DFT results

* rhombohedral BaCu2In (R-3m), (11-20) face, 6.7 Å thick film: rev-vdW-DF2 DOS within ~0.2 eV of EF 0.791 states/eV per atom
* Ta2MnRu3 (P4/mmm): MS-PBEl calculated bandgap 0.00 eV
* tetragonal ZnLaSn (I4/mmm): DFT (PBEsol) (remark: doubtful: it relaxed to a cell whose proportions differ from the given one's by over 8%) volume 25.3 Å3/atom
* laitakarite (Bi4Se3): mBEEF calculated energy of the lowest unoccupied state relative to the highest occupied state 0.000 eV
* La3NTeSe (P21/m): DFT (PBEsol) bulk modulus 49 GPa
* rhombohedral TaBi6O12 (R-3), neutral He at an interstitial site (He_i), 38-atom supercell, referenced to the pure elements: DFT (PBEsol) (remark: doubtful: the cells may differ in a second way, such as a distortion that only some of them made, so their differences needn't come from the stated change) ΔEf 0.45 eV
* ZnCdHg2S3Se (Pm): DFT-LDA (remark: doubtful: it includes the strain energy of another functional's geometry) ΔH_mix relative to Cd2Hg2S3Se (Pm) and Zn2Hg2S3Se (Pm) 4.215 meV per atom
* orthorhombic BaCu2Te2 (Pnma), (010) face, 8.8 Å thick film: PET-OMAD-S (machine-learned potential) γ_surf 0.45 J/m^2
* rhombohedral Sc2Co3Al (R-3m): DFT (r2SCAN) DOS within ~0.4 eV of EF 1.165 states/eV per atom
* monoclinic PbSn2S2Se (P21): hybrid DFT (HSE06) calculated largest spacing between adjacent energy levels near the Fermi level 0.544 eV, calculated energy of the lowest unoccupied state relative to the highest occupied state 0.544 eV
* CoCu8 (I4/mmm), (001) surface, 5.3 Å film: hybrid DFT (HSE06) spin polarization near EF -0.77 %, largest local magnetic moment (spin contribution) 1.976 μ_B
* monoclinic ordered Ga0.5Al0.5P (P21/m): GAM (remark: doubtful: it includes the strain energy of another functional's geometry) formation enthalpy 0.01 eV per atom
* hexagonal Zr5CuSb3 (P63/mcm), neutral antisite Zr on the Cu sublattice (Zr_Cu), 36-atom supercell, referenced to the pure elements: DFT (PBEsol) ΔEf 2.48 eV
* tetragonal Y2SiGeO7 (P43): DFT (PBEsol) (remark: doubtful) hole effective mass (harmonic mean over directions) 6.242 m_0
* orthorhombic Cu2SnS2Se (Cmc21), (110) face, 17.3 Å thick film: r2SCAN+SOC ionization potential 5.03 eV
* Ni5Ge, (100) slab, approximately 11 Å thick, with Pd on the outermost Ni sites: DFT (PBEsol) average nearest-neighbor distance ⟨dNN⟩ 2.445 angstrom, height difference Δz between the highest and lowest atoms 10.12 angstrom, distance from a substituted site to the nearest host atom in the film 2.548 angstrom
* monoclinic Ba4PtAg2 (C2/m): MACE-MPA-0 (machine-learned potential) volume 40.8 Å3/atom
* triclinic V4O2H7F (P1): DFT (r2SCAN) elastic Debye temperature θD 503.0 K
* tetragonal Au4Cu4Ge (I4/mmm), substitutional Cd impurity at the Au site (Cd_Au), 1 out of 12: DFT (r2SCAN) cell length a 8.622 angstrom, c 3.644 angstrom, mean dopant-site bond length (CN = 12) 2.864 angstrom, ΔV_atom/V_atom 0.506 %
* orthorhombic PtAu4Ag (Cmc21), neutral antisite Ag on the Pt sublattice (Ag_Pt), 36 atoms/cell: r2SCAN+SOC DOS within ~0.4 eV of EF 0.333 states/eV per atom
* tetragonal U2SbN2 (I4/mmm), (100) face, 5.7 Å thick film: DFT (PBEsol) magnetization M 0.74 μB per atom
* YScPd4Sn2 (R-3m): DFT (PBEsol) DOS within ~0.4 eV of EF 0.489 states/eV per atom
* monoclinic CdHgZnS3 (P21), substitutional Sn impurity at the Hg site (Sn_Hg), 1 out of 6: DFT (r2SCAN) calculated largest spacing between adjacent energy levels near the Fermi level 0.653 eV, calculated energy of the lowest unoccupied state relative to the highest occupied state 0.653 eV
* orthorhombic Ba3SnCl2 (Immm), (010) face, 9.9 Å thick film: DFT (PBEsol) γ_surf 0.34 J/m^2